{"compound": "thermal ALD of Mo on Mo(110) from MoF6, then HI, then H2", "system": "doses: 10 Pa for 2 s then 100 Pa for 10 s then 100 Pa for 10 s, with 5 s purges", "method": "a mean-field microkinetic model on optB88-vdW//rev-vdW-DF2 (worse than guessing on published processes)", "remark": "this model missed its lab check; self-limited growth", "net growth per cycle of molybdenum at a deposition temperature of 300 °C [atoms/nm²]": 0.75, "net growth per cycle of molybdenum at a deposition temperature of 400 °C [atoms/nm²]": 2.0}